Within HSE06, a N–Sr defect pair (N_O–Sr_Zr) in monoclinic O2Zr (space group P2_1/c, monoclinic) (charge +2, spin 1/2, on the O site with 3 Zr at a mean 2.09 Å, about C1 symmetry, nucleus: O with 4 Zr at 2.13 to 2.28 Å, 2.55 Å from the atom with the most spin) is found to have a net p-electron spin within the atom's projector augmented-wave sphere of 0.014 electrons.